DFT results

compound, method, remark, result
a single W adatom on Ta(110) with Mo in a quarter of its top layer, transition-state theory on PBEsol with r2SCAN+rVV10's prefactor, not checked against measurements; the added element's arrangement is assumed, rate per path of hopping in the easiest direction (25 °C) 7e-11 s⁻¹; rate per path of hopping in the easiest direction (100 °C) 2.3e-06 s⁻¹; rate per path of hopping in the easiest direction (250 °C) 0.34 s⁻¹; rate per path of hopping in the easiest direction (400 °C) 240 s⁻¹
single In adatom on one-layer WSe2, transition-state theory on rev-vdW-DF2 with r2SCAN+rVV10's prefactor, "the same calculation in r2SCAN+rVV10 missed its lab check on barriers; only a scale, as the barrier is under 3 kT", rate per path of hopping in the easiest direction (100 °C) 7.1e+10 s⁻¹; rate per path of hopping in the easiest direction (250 °C) 1.5e+11 s⁻¹; rate per path of hopping in the easiest direction (400 °C) 2.3e+11 s⁻¹
single P adatom on the Au(111) surface, transition-state theory on PBEsol with r2SCAN+rVV10's prefactor, the same calculation in r2SCAN+rVV10 missed its lab check on barriers, rate per path of hopping in the easiest direction (25 °C) 2.2e+06 s⁻¹; rate per path of hopping in the easiest direction (100 °C) 4.3e+07 s⁻¹; rate per path of hopping in the easiest direction (250 °C) 1.3e+09 s⁻¹; rate per path of hopping in the easiest direction (400 °C) 8.5e+09 s⁻¹
a single Cr adatom on Ti(0001), transition-state theory on RPBE with PBEsol's prefactor, "the same calculation in r2SCAN+rVV10 missed its lab check on barriers; the search for paths was incomplete; only a scale, as the barrier is under 3 kT", rate per path of hopping in the easiest direction (25 °C) 1.4e+12 s⁻¹; rate per path of hopping in the easiest direction (100 °C) 1.5e+12 s⁻¹; rate per path of hopping in the easiest direction (250 °C) 1.6e+12 s⁻¹; rate per path of hopping in the easiest direction (400 °C) 1.7e+12 s⁻¹
single Zn adatom on the W(211) surface, transition-state theory on r2SCAN+rVV10 with PBEsol's prefactor, this method missed its lab check on barriers; the program warned about an electronic state; the slab's magnetism may be an artefact, rate per path of hopping in the easiest direction (25 °C) 3.2e+06 s⁻¹; rate per path of hopping in the easiest direction (100 °C) 4.8e+07 s⁻¹; rate per path of hopping in the easiest direction (250 °C) 1.1e+09 s⁻¹; rate per path of hopping in the easiest direction (400 °C) 5.8e+09 s⁻¹
single H adatom on the Ir(110) surface, transition-state theory on PBEsol, "the same calculation in r2SCAN+rVV10 missed its lab check on barriers; only a scale, as the barrier is under 3 kT", rate per path of hopping in the easiest direction (400 °C) 1.3e+12 s⁻¹
F_1 on clean NiAl(110), transition-state theory on RPBE with r2SCAN+rVV10's prefactor, "the same calculation in r2SCAN+rVV10 missed its lab check on barriers; only a scale, as the barrier is under 3 kT", rate per path of hopping in the easiest direction (400 °C) 1.3e+11 s⁻¹
Re adatom on single-layer 1T-ZrS2, transition-state theory on r2SCAN+rVV10, "this method missed its lab check on barriers; the prefactor is assumed, and may be tenfold off", rate per path of hopping in the easiest direction (25 °C) 0.32 s⁻¹; rate per path of hopping in the easiest direction (100 °C) 190 s⁻¹; rate per path of hopping in the easiest direction (250 °C) 290000 s⁻¹; rate per path of hopping in the easiest direction (400 °C) 1.8e+07 s⁻¹
isolated Co adatom on Ru(0001) with 25% Cu in the top layer, transition-state theory on PBEsol with r2SCAN+rVV10's prefactor, not checked against measurements; the added element's arrangement is assumed, rate per path of hopping in the easiest direction (25 °C) 0.12 s⁻¹; rate per path of hopping in the easiest direction (100 °C) 58 s⁻¹; rate per path of hopping in the easiest direction (250 °C) 68000 s⁻¹; rate per path of hopping in the easiest direction (400 °C) 3.4e+06 s⁻¹
isolated Ti adatom on Ni(111) under 1.5% biaxial compressive strain, transition-state theory on r2SCAN+rVV10 with RPBE's prefactor, "not checked against measurements; only a scale, as the barrier is under 3 kT", rate per path of hopping in the easiest direction (250 °C) 3.3e+11 s⁻¹; rate per path of hopping in the easiest direction (400 °C) 5.3e+11 s⁻¹
a single O adatom on V(110), transition-state theory on r2SCAN+rVV10 with PBEsol's prefactor, this method missed its lab check on barriers; the slab's magnetism may be an artefact, rate per path of hopping in the easiest direction (25 °C) 1700 s⁻¹; rate per path of hopping in the easiest direction (100 °C) 150000 s⁻¹; rate per path of hopping in the easiest direction (250 °C) 2.4e+07 s⁻¹; rate per path of hopping in the easiest direction (400 °C) 4.1e+08 s⁻¹
single Cl adatom on the Rh(100) surface, transition-state theory on RPBE with r2SCAN+rVV10's prefactor, the same calculation in r2SCAN+rVV10 missed its lab check on barriers, rate per path of hopping in the easiest direction (25 °C) 5.2e+10 s⁻¹
isolated Mo adatom on Al(111) with 25% Pd in the top layer, transition-state theory on RPBE with r2SCAN+rVV10's prefactor, "not checked against measurements; the adatom is partly embedded, or the surface buckles under it; functionals disagree on its spin; the added element's arrangement is assumed", rate per path of hopping in the easiest direction (25 °C) 0.0034 s⁻¹; rate per path of hopping in the easiest direction (100 °C) 3.8 s⁻¹; rate per path of hopping in the easiest direction (250 °C) 12000 s⁻¹; rate per path of hopping in the easiest direction (400 °C) 990000 s⁻¹
single Co adatom on a coherently strained Pd bilayer on a substrate of Mo(110), transition-state theory on r2SCAN+rVV10, not checked against measurements; probably depends on the cell's size; the added element's arrangement is assumed, rate per path of hopping in the easiest direction (25 °C) 58 s⁻¹; rate per path of hopping in the easiest direction (100 °C) 8600 s⁻¹; rate per path of hopping in the easiest direction (250 °C) 2.6e+06 s⁻¹; rate per path of hopping in the easiest direction (400 °C) 6.1e+07 s⁻¹
single Rh adatom on the Re(0001) surface, transition-state theory on r2SCAN+rVV10, this method missed its lab check on barriers, rate per path of hopping in the easiest direction (25 °C) 1100 s⁻¹; rate per path of hopping in the easiest direction (100 °C) 88000 s⁻¹; rate per path of hopping in the easiest direction (250 °C) 1.3e+07 s⁻¹; rate per path of hopping in the easiest direction (400 °C) 2.2e+08 s⁻¹
isolated W adatom on Cu(111) with 25% Si in the top layer, transition-state theory on r2SCAN+rVV10, not checked against measurements; functionals disagree on its spin; the added element's arrangement is assumed, rate per path of hopping in the easiest direction (25 °C) 19 s⁻¹; rate per path of hopping in the easiest direction (100 °C) 4000 s⁻¹; rate per path of hopping in the easiest direction (250 °C) 1.7e+06 s⁻¹; rate per path of hopping in the easiest direction (400 °C) 4.9e+07 s⁻¹
single Hf adatom on the Os(0001) surface, transition-state theory on RPBE with r2SCAN+rVV10's prefactor, the same calculation in r2SCAN+rVV10 missed its lab check on barriers, rate per path of hopping in the easiest direction (25 °C) 150000 s⁻¹; rate per path of hopping in the easiest direction (100 °C) 3.9e+06 s⁻¹; rate per path of hopping in the easiest direction (250 °C) 1.7e+08 s⁻¹; rate per path of hopping in the easiest direction (400 °C) 1.4e+09 s⁻¹
single Au adatom on the Zr(0001) surface, transition-state theory on RPBE with PBEsol's prefactor, "the same calculation in r2SCAN+rVV10 missed its lab check on barriers; the program warned about an electronic state; the slab's magnetism may be an artefact; only a scale, as the barrier is under 3 kT", rate per path of hopping in the easiest direction (400 °C) 1.3e+11 s⁻¹
a single Re adatom on Ag(111), transition-state theory on r2SCAN+rVV10, "this method missed its lab check on barriers; only a scale, as the barrier is under 3 kT", rate per path of hopping in the easiest direction (25 °C) 1.5e+11 s⁻¹; rate per path of hopping in the easiest direction (100 °C) 2.3e+11 s⁻¹; rate per path of hopping in the easiest direction (250 °C) 3.5e+11 s⁻¹; rate per path of hopping in the easiest direction (400 °C) 4.5e+11 s⁻¹
Si_1 on clean TiC(100), transition-state theory on rev-vdW-DF2 with r2SCAN+rVV10's prefactor, the same calculation in r2SCAN+rVV10 missed its lab check on barriers, rate per path of hopping in the easiest direction (25 °C) 1.7e+08 s⁻¹; rate per path of hopping in the easiest direction (100 °C) 1.2e+09 s⁻¹; rate per path of hopping in the easiest direction (250 °C) 1e+10 s⁻¹; rate per path of hopping in the easiest direction (400 °C) 3.4e+10 s⁻¹
isolated Au adatom on graphene under 3% biaxial tensile strain, transition-state theory on rev-vdW-DF2 with r2SCAN+rVV10's prefactor, "the same calculation in r2SCAN+rVV10 missed its lab check on barriers; only a scale, as the barrier is under 3 kT", rate per path of hopping in the easiest direction (25 °C) 1.4e+11 s⁻¹; rate per path of hopping in the easiest direction (100 °C) 1.8e+11 s⁻¹; rate per path of hopping in the easiest direction (250 °C) 2.6e+11 s⁻¹; rate per path of hopping in the easiest direction (400 °C) 3.1e+11 s⁻¹
single Hf adatom on the Nb(110) surface, transition-state theory on RPBE with r2SCAN+rVV10's prefactor, the same calculation in r2SCAN+rVV10 missed its lab check on barriers, rate per path of hopping in the easiest direction (25 °C) 6.6e+07 s⁻¹; rate per path of hopping in the easiest direction (100 °C) 4.8e+08 s⁻¹; rate per path of hopping in the easiest direction (250 °C) 4.6e+09 s⁻¹; rate per path of hopping in the easiest direction (400 °C) 1.6e+10 s⁻¹
a single Rh adatom on Pt(100), transition-state theory on r2SCAN+rVV10, this method missed its lab check on barriers; functionals disagree on its spin, rate per path of hopping in the easiest direction (25 °C) 1e-07 s⁻¹; rate per path of hopping in the easiest direction (100 °C) 0.00085 s⁻¹; rate per path of hopping in the easiest direction (250 °C) 25 s⁻¹; rate per path of hopping in the easiest direction (400 °C) 7400 s⁻¹
single Co adatom on fcc Co(111), transition-state theory on RPBE, the same calculation in r2SCAN+rVV10 missed its lab check on barriers, rate per path of hopping in the easiest direction (25 °C) 1.8e+10 s⁻¹; rate per path of hopping in the easiest direction (100 °C) 4.9e+10 s⁻¹